Simulation summary

When La2YF3At6 [Cm] is calculated with BEEF-vdW, the V/N is 35.0 Å^3/atom.
When La4CuIn3 [#25] (uniaxially strained by -1% along [010]) is calculated with r2SCAN+D3(BJ), the V/N is 30.4 Å^3/atom.
We ran hybrid DFT (HSE06) on VWIrCu [#47] and found that its V/N is 13.5 Å^3/atom.
When WRh2 [#63] is calculated with DFT (r2SCAN), the V/N is 14.3 Å^3/atom.
We ran hybrid DFT (HSE06) on Ta2NbWMo2 [#65] and found that its V/N is 16.6 Å^3/atom.
We ran DFT (r2SCAN) on Li2YScS4 [#10] and found that its V/N is 19.2 Å^3/atom.
When La2O2BrI [#99] is calculated with PET-OMat-S+D3(BJ) (machine-learned potential), the V/N is 23.5 Å^3/atom.
We ran DFT (LDA) on In2TeSe [#99] and found that its V/N is 26.4 Å^3/atom.